Computed values

With r2SCANh, we obtain for Rb substituting for Cs in Cs2AuH5 (space group I4mm) (1 in 8) (remark: doubtful) a theoretical widest gap near the Fermi level of 2.206 eV.
Calculations on the (10-10) surface of Co2AuCuSn4 intermetallic (space group P-3m1) (t_film = 3.5 Å) with DFT (PBEsol) yield a density of states within about 0.2 eV of the Fermi level of 1.113 states/eV per atom, a spin polarisation near the Fermi level of -46.26 % and a largest spin moment on one atom of 0.678 μB.
Calculations on the (010) surface of CaZr5N6 (space group C2/m) (14.6 Å film) with DFT-LDA (remark: doubtful: it includes the strain energy of another functional's geometry) yield a surface energy of 3.52 J/m2.
With DFT (PBEsol), we obtain for Ga2Al8P4SbAs5 (space group C2) a theoretical band gap of 1.09 eV.
With rVV10, we obtain for a two-dimensional crystal of ZrSnS4 (zirconium tin sulfide) (space group C2/m) (1L) a hole mass (harmonic mean over directions) of 0.476 m_e.
With DFT-LDA, we obtain for the (1 1 0) surface of TiVCoAl intermetallic (space group F-43m) (t_film = 10.5 Å) (remark: doubtful: it includes the strain energy of another functional's geometry) a surface energy of 2.45 J/m2.
With hybrid DFT (HSE06), we obtain for Au substituting for Fe in Cr3Fe3GeAs2 (space group P31m) (1 in 9) (remark: doubtful: it relaxed to a cell whose proportions differ from the given one's by over 8%) a substitution energy of -0.30 eV.
Calculations on the (0 1 0) surface of SrTa2O6 (strontium tantalum oxide) (space group C2/m) (t_film = 3.9 Å) with DFT (r2SCAN) yield an ionization energy of 7.35 eV.
With SevenNet-l3i5 (machine-learned potential), we obtain for In2AsPS6 (space group Imm2) a volume of 27.8 Å³/atom.
With DFT (r2SCAN), we obtain for Rh8ScSn15 intermetallic (space group Imm2) a lattice constant a of 9.161 Å, a lattice constant b of 11.37 Å and a lattice constant c of 9.045 Å.
With DFT (r2SCAN), we obtain for Sc4Ir2In intermetallic (space group C2/m) a volume of 20.0 Å³/atom.
Calculations on Ba2Cu6P3 (space group P-62m) with hybrid DFT (HSE06) yield a theoretical band gap of 0.00 eV.
Calculations on a neutral S vacancy (V_S) (5-fold site) in CsLiMgS2 (cesium lithium magnesium sulfide) (space group C2/m) (relative to the pure elements, supercell of 30 atoms) with DFT (PBEsol) yield a formation energy of 4.27 eV.
Calculations on the (11-20) surface of La2CuZnSi2 (lanthanum copper zinc silicide) (space group P-6m2) (t_film = 4.2 Å) with hybrid DFT (HSE06) yield a density of states within about 0.2 eV of the Fermi level of 0.744 states/eV per atom.
With PBEsol+D3, we obtain for ordered Cs0.5Rb0.5S (space group Imm2) a theoretical widest gap near the Fermi level of 1.716 eV and a theoretical gap between filled and empty levels of 1.716 eV.
With hybrid DFT (HSE06), we obtain for Au substituting for Ag in LaPt4Ag (space group F-43m) (1 in 4) a substitution energy of -0.01 eV.
Calculations on Si substituting for Pd in PdTe2 (space group P-3m1) (1 in 9) with MS-PBEl yield a density of states within about 0.4 eV of the Fermi level of 0.433 states/eV per atom.
Calculations on KNa2H3Cl6 (space group C2/m) with DFT (r2SCAN) yield a mean electron effective mass of 0.47 m_e.
Calculations on Se substituting for As (next to 4 Ga) in InGaAsSb (space group P-4m2) (1 in 8) with hybrid DFT (HSE06) yield a theoretical gap between filled and empty levels of 0.000 eV.
With hybrid DFT (HSE06), we obtain for Zn substituting for In in Ge2BiInTe5 (space group P3m1) (1 in 4) a density of states within about 0.4 eV of the Fermi level of 0.141 states/eV per atom.
With PBEsol+D3(BJ), we obtain for Ge3Se4 (space group C2/m) a density of states within about 0.2 eV of the Fermi level of 0.367 states/eV per atom.
Calculations on InGa3N3As (space group Cm) with DFT (PBEsol) yield a density of states within about 0.4 eV of the Fermi level of 0.072 states/eV per atom.
Calculations on the (0 1 0) surface of Ca3Ni2Ga3 intermetallic (space group C2/m) (t_film = 10.2 Å) with hybrid DFT (HSE06) yield a theoretical band gap of 0.00 eV.
With DFT (r2SCAN), we obtain for Si substituting for B (Si_B) in AgBO2 (space group C2/m) (substitution level 1/8) a lattice constant a of 10.09 Å, a lattice constant b of 4.109 Å, a lattice constant c of 5.248 Å, a mean distance from the doped site to its 4 nearest neighbours of 1.630 Å and a change in volume per atom of 5.122 %.
With DFT (PBEsol), we obtain for SrCaNiZn intermetallic (space group R3m) an elastic constant C33 of 31.50 GPa, an elastic constant C44 of 7.68 GPa, a Poisson's ratio (Hill average) of 0.324, a longitudinal speed of sound in a polycrystal of 3.347 km/s, a transverse speed of sound in a polycrystal of 1.709 km/s and an elastic Debye temperature of 188.0 K.
Calculations on a neutral B vacancy (V_B) in In2AlBSb4 (space group P1) (supercell size: 32 atoms) with HISS yield a density of states within about 0.4 eV of the Fermi level of 0.128 states/eV per atom.
Calculations on Sr8In2P (strontium indium phosphide) (space group P-1) with r2SCAN+SOC yield a density of states within about 0.4 eV of the Fermi level of 0.775 states/eV per atom.
Calculations on S substituting for O (S_O) (site 2 of 2) in trirutile Ta2VO6 (substitution level 1/24) with DFT (r2SCAN) (remark: not the ground state) yield a substitution energy of 4.69 eV.
Calculations on the (1 1 0) surface of Hf2Nb2CN3 (space group P2/m) (t_film = 5.3 Å) with DFT (r2SCAN) yield a mean distance to the nearest neighbour of 2.126 Å, a distance between the film's outermost nuclei of 4.054 Å and a shortest distance between two atoms of 2.069 Å.
With hybrid DFT (HSE06), we obtain for a neutral Ta-on-vanadium antisite (Ta_V) (site 3 of 3) in VTaC2 (vanadium tantalum carbide) (space group P4mm) (relative to the pure elements, supercell of 48 atoms) (remark: doubtful: it includes the strain energy of another functional's geometry) a formation energy of -0.60 eV.
Calculations on Sn substituting for Ga (Sn_Ga) in Y4GaTeSe2 (space group P2/m) (substitution level 1/4) with hybrid DFT (HSE06) yield a substitution energy of -0.33 eV.
Calculations on Ca6RhPt (space group P-31c) with DFT (r2SCAN) yield a density of states within about 0.4 eV of the Fermi level of 0.536 states/eV per atom.